formula & space group & system & method & remark & Fermi-contact hyperfine coupling a for silicon-29 [MHz] & anisotropic ²⁹Si hyperfine constant b (A∥ = a + 2b) [MHz] \\
\hline
diamond cubic Si & Fd-3m & Sn on Si's site next to interstitial Fe, charge +1, spin 3/2, about C2v symmetry, nucleus: Si with 4 Si at 2.35 to 2.39 Å and 1 Fe at 2.79 Å, 2.79 Å from the atom with the most spin & HSE06 hybrid DFT & the isotropic part lacks core polarization & -3.52 & 0.78 \\
alpha-quartz SiO2 & P3221 & interstitial Pt, charge -1, spin 1/2, about C1 symmetry, nucleus: Si with 4 O at 1.66 to 1.86 Å and 1 Pt at 2.20 Å, 2.2 Å from the atom with the most spin & HSE06 hybrid DFT & this charge is never the stable one; the isotropic part lacks core polarization & -92.4 & -6.39 \\
4H-carborundum & P6$_3$mc & fluorine–vacancy complex (F$_\text{i}$–V$_\text{Si}$), 4H polytype, charge -2, spin 1/2, on the quasi-cubic site of Si, about Cs symmetry, nucleus: Si with 4 C at 1.82 to 1.90 Å, 1.82 Å from the atom with the most spin, mean of 2 alike & HSE06 hybrid DFT & the isotropic part lacks core polarization & 32.4 & 0.61 \\
beta-trisilicon tetranitride & - & carbon atom occupying a silicon lattice site (C$_\text{Si}$), charge +1, spin 1/2, about Cs symmetry, nucleus: Si with 4 N at 1.72 to 1.73 Å, 1.72 Å from the atom with the most spin & r²SCAN on HSE06 geometries & the isotropic part lacks core polarization & 30.7 & 0.69 \\